Computed values

Task: estimate the revPBE result for Al$_2$TaB$_6$ (space group R$\bar{3}$m) (remark: doubtful: it includes the strain energy of another functional's geometry).
Answer: E$_{mix}$ (ref. AlB$_2$ and TaB$_2$, both P6/mmm) 22.55 meV per atom